Calculated properties

Formula, System, Theory, Remark, Result
(2×1) reconstruction of clean Si(001), "band of the Ge-H stretch of GeH bonded to three Si (one mode per cell) at the reacting site after the step SiH2Cl2(g) → SiHCl2* + H* (at neighbouring atoms of two dimers in one row (bare Ge and bare Ge)), 2.4 nm² cell", r2SCAN+rVV10, the product may have lower forms, mean length of the stretching bonds 1.540 Å; Cartesian force constant between the bond's two atoms (along the bond) 15.1 eV/Å²
a-SiO₂ with 4.1 surface OH sites per nm², "band of the O-H stretch of weakly hydrogen-bonded OH bonded to Si (one mode per cell) at the reacting site before the step O-H* + O-Hf(NEtMe)3* → (O)2Hf(NEtMe)2* + HNEtMe (earlier: Hf(NEtMe)4 binds at O-H and loses NEtMe as HNEtMe), 1.5 nm² cell", r2SCAN+rVV10, "one small patch, and a learned potential made the glass", mean length of the stretching bonds 0.966 Å; Cartesian force constant between the bond's two atoms (along the bond) 47.7 eV/Å²; hydrogen-bond length from H to O 2.37 Å